DFT results

* clean RuAl(110), surface Ru atom (bonded to 6 Al and 4 Ru, and to 3 C of the adsorbate; 0.1 Å above the adsorbate-free surface's top heavy atom) beside reacted hexafluorobutadiene (split into 3 × F (on Al and Ru) and C4F3 (on Al and Ru)), surface coverage 1.00 nm⁻²: r²SCAN ΔSCF on r²SCAN+rVV10 geometries (remark: its lab check passed, but had no case like this; its calibration, in a metal, may not carry over; other products may be lower) Ru 3d5/2 BE (vs. EF, one-point calibration to experiment) 279.54 eV
* bare Ru(0001) slab, surface Ru atom (bonded to 9 Ru, and to Cl and Mo of the adsorbate; level with the adsorbate-free surface's top heavy atom; one of 2 alike) beside the adsorbed product of the step MoCl4* → MoCl3* + Cl* (earlier: MoCl5 dissociates at its bond to Cl), surface coverage 0.99 nm⁻²: r²SCAN ΔSCF on r²SCAN+rVV10 geometries (remark: its lab check passed, but had no case like this; the product may have lower forms) Ru 3d5/2 BE (vs. EF, one-point calibration to experiment) 279.58 eV, Ru 3d5/2 binding energy shift relative to the substrate peak -0.41 eV, initial-state contribution to the Ru 3d5/2 core-level shift relative to the substrate peak -0.36 eV, Ru 3d5/2 XPS shift due to final-state effects, measured from the substrate's own peak -0.05 eV